With PBEsol on HSE06 bands + spin-orbit coupling, we obtain for tetragonal ordered Ge0.5Si0.5C (space group P-4m2, No. 115) (+0.5% [001] uniaxial strain) (remark: doubtful) an electron mobility at 300 K (mean over directions) of 1315 cm²/(V s), an electron mobility at 300 K (along the stress) of 1962 cm²/(V s), an electron mobility at 300 K (across the stress, on average) of 991.2 cm²/(V s), a hole mobility at 300 K (mean over directions) of 384.1 cm²/(V s), a hole mobility at 300 K (along the stress) of 378.1 cm²/(V s) and a hole mobility at 300 K (across the stress, on average) of 387.1 cm²/(V s).